Crystal & Case & Functional & Remark & Result \\
\hline
ZrO2:Ti (6.25 cat%) in the monoclinic P21/c phase & 0% biaxial strain relative to the polar phase's (111) plane, lowest-energy orientation for this phase, one Zr30Ti2O64 SQS cell & DFT (r2SCAN) & not checked against measurements; the monoclinic phase is strongly distorted & one third of the trace of the static dielectric tensor at fixed strain 27.8; clamped static ε⊥, with the long axis at approx. 55° and the twofold axis at approx. 55° to the film normal and the normal within its acute angle 23.4; average high-frequency dielectric constant ε∞ 4.93; smallest eigenvalue of the static εr tensor at zero strain change 18.0; ε2^S (static, ε1^S ≤ ε2^S ≤ ε3^S, principal values) 26.8; highest principal component of the static clamped-strain permittivity 38.7 \\
monoclinic (P21/c) HfO2 with N on 1.56% of the anion sites and F on 1.56% of the anion sites & Hf32O62NF supercell, cell shape and volume relaxed to zero stress & DFT-PBEsol & - & one third of the trace of the static dielectric tensor at fixed strain 18.1; smallest eigenvalue of the static εr tensor at zero strain change 15.0; ε2^S (static, ε1^S ≤ ε2^S ≤ ε3^S, principal values) 18.8; highest principal component of the static clamped-strain permittivity 20.4 \\
tetragonal-phase Hf0.5Zr0.5O2 with space group P42/nmc & -2% biaxial strain relative to the polar phase's (101) plane, lowest-energy orientation for this phase, one Hf16Zr16O64 SQS cell & DFT (LDA) & the same calculation in r2SCAN+rVV10 missed its lab check & one third of the trace of the static dielectric tensor at fixed strain 37.2; static relative permittivity perpendicular to the film plane, strain held fixed, 4-fold axis inclined about 45° to the normal 37.8; smallest eigenvalue of the static εr tensor at zero strain change 18.8; ε2^S (static, ε1^S ≤ ε2^S ≤ ε3^S, principal values) 41.9; highest principal component of the static clamped-strain permittivity 51.0 \\
polar orthorhombic HfO2 (space group 29) with cation-site Al at 6.25% and compensating O vacancies on 1.56% of the O sublattice & (001) film, biaxial strain ε = -2%, one quasi-random cation arrangement in a Hf30Al2O63 cell & DFT (LDA) & not checked against measurements & one third of the trace of the static dielectric tensor at fixed strain 21.9; static dielectric constant perpendicular to the film plane at constant strain 25.2; average high-frequency dielectric constant ε∞ 5.07; clamped static relative permittivity along a (long axis) 18.4; static dielectric tensor component ε22 at constant strain 21.9; clamped static relative permittivity along the polar axis c 25.2 \\
rutile cell of 8 TiO2 formula units with 2 Ti replaced with Sc and 1 O atom removed & lowest-energy ordering sampled, (001) thin film, biaxial misfit strain of +2%, Imm2 structure, undistorted rutile axes labeled so that a ≤ b, clamped single domain at 0 K & DFT (LDA) & the same calculation in r2SCAN+rVV10 missed its lab check; undoped rutile TiO2 comes out much too soft & mean static dielectric constant ε0 43.3; static out-of-plane permittivity 37.7; εa(0) 46.1; εb(0) 46.1; c-axis static κ 37.7 \\
rutile TiO2 with 2 La for Ti and 1 O vacancy in 16 formula units & lowest arrangement found, stress-free, space group P1, the ideal rutile cell's axes a ≤ b, single domain at 0 K and fixed strain & DFT-PBEsol & the same calculation in r2SCAN+rVV10 missed its lab check; the rutile cell is partly reconstructed; the rutile cell can't hold a distortion that may lower it; undoped rutile TiO2 comes out much too soft & mean static dielectric constant ε0 70.9; εa(0) 56.2; εb(0) 73.4; c-axis static κ 83.2 \\
Hf-doped rutile TiO2 (1 Hf replacing Ti in 8 formula units) & (001) film at +2% biaxial strain, space group P1, the ideal rutile cell's axes a ≤ b, single domain at 0 K and fixed strain & DFT-PBEsol & the same calculation in r2SCAN+rVV10 missed its lab check; functionals disagree on how polar it is; the cell is polar, so this may be a frozen ferroelectric's response; undoped rutile TiO2 comes out much too soft & mean static dielectric constant ε0 214; static out-of-plane permittivity 217; εa(0) 190; εb(0) 235; c-axis static κ 217 \\
anatase TiO2:Sc,Cl (2 Sc replacing Ti, 2 Cl replacing O, 8-formula-unit cell) & energetically most favorable arrangement found, stress-free cell (P1), referred to ideal anatase axes with a ≤ b, mechanically clamped single-domain response at 0 K & DFT-PBEsol & the same calculation in r2SCAN+rVV10 missed its lab check & mean static dielectric constant ε0 24.6; εa(0) 28.2; εb(0) 38.9; c-axis static κ 6.81 \\